{"compound": "freestanding Hf₀.₅Zr₀.₅O₂ membrane with (110) faces and 16 cation layers, derived from the polar oIII polymorph (Pca2_1)", "system": "adsorbate-free, polar along c, Hf and Zr ordered in alternate layers", "method": "r2SCAN+rVV10", "remark": "not checked against measurements", "mean bond length of O bound to 2 cations (at the surface) [Å]": 2.00, "mean Bader charge of O bound to 2 cations (at the surface) [e]": -1.26, "mean bond length of O bound to 3 cations (at the surface) [Å]": 2.11, "mean Bader charge of O bound to 3 cations (at the surface) [e]": -1.31}